Computed values

* Mo2LaRbO8 (P4/nnc): HSE calculated bandgap 5.5 eV
* Fe2Co3 (I4/mmm), (110) surface: RPBE ΔE_H (RPBE) -0.45 eV